First-principles data

According to r²SCAN, a Ga atom (bonded to 4 O; 3.48 Å from the defect) at interstitial H (charge -1; as H on metal; nearest metals In at 1.9 Å, In at 2.2 Å, Ga at 2.6 Å, Ga at 2.6 Å and Zn at 2.8 Å) in InGaZnO4 in the amorphous phase (remark: such values missed their lab check; a learned potential made the glass; usually not the lowest form at this charge) has a C_Q(⁷¹Ga) of 15.2 MHz and a ηQ of 0.25.